DFT results

Within GGA-PBEsol, Hf2ZrSnO8 in I-42m (remark: doubtful: the cell and its end members may not have kept one structure) is found to have an energy of mixing ΔE_mix (reference states: HfZrO4 and HfSnO4, both in space group P-4m2) of -7.930 meV atom⁻¹.